Simulation summary

Cs4HfTiCl12 (R-3m); PET-OMat-S (machine-learned potential); Voigt–Reuss–Hill shear modulus: 3.77 GPa; polycrystalline Young's modulus (Hill): 9.81 GPa; elastic constant C11: 13.46 GPa; elastic constant C12: 5.69 GPa; elastic constant C13: 5.35 GPa; elastic constant C33: 14.48 GPa
orthorhombic Ge2Si (Cmcm, #63); GGA-PBE; Voigt–Reuss–Hill shear modulus: 50.76 GPa; polycrystalline Young's modulus (Hill): 122.5 GPa
bcc Fe (Im-3m, #229); PET-OMat-S (machine-learned potential); Voigt–Reuss–Hill shear modulus: 81.40 GPa; polycrystalline Young's modulus (Hill): 199.9 GPa; elastic constant C11: 203.6 GPa; elastic constant C12: 81.94 GPa; elastic constant C44: 98.91 GPa; Voigt-Reuss-Hill Poisson ratio ν_VRH: 0.228; vs observed: shear modulus 81.6 GPa (293 K), Young's modulus 210 GPa (α, 293 K), C11 228 GPa (bcc, single crystal, 298 K), C12 136 GPa (single crystal, 300 K), C44 118 GPa (single crystal, 300 K), Poisson's ratio 0.28 (welded)
orthorhombic K2PdO2 (Immm, #71); GGA-PBEsol; Voigt–Reuss–Hill shear modulus: 14.57 GPa; polycrystalline Young's modulus (Hill): 40.30 GPa; Voigt-Reuss-Hill Poisson ratio ν_VRH: 0.383; longitudinal acoustic velocity (polycrystalline average): 4.244 km s⁻¹; polycrystalline shear wave velocity: 1.850 km s⁻¹
zinc-blende AlP (F-43m, #216); GGA-PBE; Voigt–Reuss–Hill shear modulus: 46.81 GPa; polycrystalline Young's modulus (Hill): 118.1 GPa; elastic constant C11: 125.4 GPa; elastic constant C12: 61.29 GPa; elastic constant C44: 60.32 GPa
La2ScO2 (I4/mmm); SevenNet-l3i5 (machine-learned potential); Voigt–Reuss–Hill shear modulus: 17.87 GPa; polycrystalline Young's modulus (Hill): 45.63 GPa; elastic constant C11: 73.23 GPa; elastic constant C12: 34.53 GPa; elastic constant C13: 19.29 GPa; elastic constant C33: 38.14 GPa
tetragonal ordered In0.5Ga0.5BN2 (P-42m, #111); PET-OMAD-S+D3(BJ) (machine-learned potential); Voigt–Reuss–Hill shear modulus: 119.7 GPa; polycrystalline Young's modulus (Hill): 307.8 GPa; elastic constant C11: 348.7 GPa; elastic constant C12: 175.2 GPa; elastic constant C13: 165.8 GPa; elastic constant C33: 459.9 GPa
hexagonal LiBeBi (P63/mmc, #194); PET-MAD-S 1.6 (machine-learned potential); Voigt–Reuss–Hill shear modulus: 21.21 GPa; polycrystalline Young's modulus (Hill): 53.56 GPa; elastic constant C11: 131.2 GPa; elastic constant C12: 38.05 GPa; elastic constant C13: 7.53 GPa; elastic constant C33: 39.17 GPa
NiAs-type TiAs (P63/mmc, #194), starting prototype: NiAs; PET-OMat-S (machine-learned potential); Voigt–Reuss–Hill shear modulus: 53.65 GPa; polycrystalline Young's modulus (Hill): 138.8 GPa; elastic constant C11: 157.4 GPa; elastic constant C12: 61.40 GPa; elastic constant C13: 108.3 GPa; elastic constant C33: 161.0 GPa
antifluorite Mg2Sn (Fm-3m); GGA-PBEsol; Voigt–Reuss–Hill shear modulus: 29.06 GPa; polycrystalline Young's modulus (Hill): 71.58 GPa; elastic constant C11: 77.56 GPa; elastic constant C12: 27.85 GPa; elastic constant C44: 32.27 GPa; Voigt-Reuss-Hill Poisson ratio ν_VRH: 0.231; vs observed: shear modulus 34.2 GPa (Voigt average from measured stiffnesses), C11 82 GPa, C12 20.8 GPa (300 K), C44 36.6 GPa (300 K)
Al2AsP (R3m); MACE-MPA-0+D3(BJ) (machine-learned potential); Voigt–Reuss–Hill shear modulus: 38.15 GPa; polycrystalline Young's modulus (Hill): 101.1 GPa; elastic constant C11: 156.3 GPa; elastic constant C12: 69.62 GPa; elastic constant C13: 61.27 GPa; elastic constant C33: 168.3 GPa
trigonal ordered InTe0.25Se0.5S0.25 (P3m1, #156); PBE+D4; Voigt–Reuss–Hill shear modulus: 14.67 GPa; polycrystalline Young's modulus (Hill): 37.56 GPa; elastic constant C11: 61.64 GPa; elastic constant C12: 20.34 GPa; elastic constant C13: 14.47 GPa
cubic ScSn3Ge4 (Pm-3m, #221); MACE-MPA-0 (machine-learned potential); Voigt–Reuss–Hill shear modulus: 11.86 GPa; polycrystalline Young's modulus (Hill): 33.34 GPa; elastic constant C11: 120.4 GPa; elastic constant C12: 28.21 GPa; elastic constant C44: 2.39 GPa
cubic Te (Pm-3m, #221); MACE-MPA-0 (machine-learned potential); Voigt–Reuss–Hill shear modulus: 10.09 GPa; polycrystalline Young's modulus (Hill): 28.02 GPa; elastic constant C11: 74.01 GPa; elastic constant C12: 25.84 GPa; elastic constant C44: 5.12 GPa; Voigt-Reuss-Hill Poisson ratio ν_VRH: 0.389; vs observed: Te (P3121): Young's modulus 41 GPa; Te (hexagonal, P3121): Poisson's ratio 0.33; Te (trigonal, P3121): shear modulus 15.5 GPa (polycrystal, 293 K)
tetragonal Ba2ZrRuO6 (P4/mmm, #123); SevenNet-0 (machine-learned potential); Voigt–Reuss–Hill shear modulus: 72.97 GPa; polycrystalline Young's modulus (Hill): 188.2 GPa; elastic constant C11: 255.0 GPa; elastic constant C12: 94.20 GPa; elastic constant C13: 96.82 GPa; elastic constant C33: 256.7 GPa
hexagonal NiAg (P63/mmc, #194); MACE-MPA-0 (machine-learned potential); Voigt–Reuss–Hill shear modulus: 45.35 GPa; polycrystalline Young's modulus (Hill): 120.8 GPa; elastic constant C11: 201.0 GPa; elastic constant C12: 108.5 GPa; elastic constant C13: 66.52 GPa; elastic constant C33: 194.6 GPa